Computed values

Crystal, Space group, Functional, Remark, Net moment [μB/atom]
BiNaTi, I4/mmm, r2SCAN+rVV10, the magnetic order is undecided, 0.5
ClGaHgS2, I-4, r2SCAN+rVV10, -, 0.0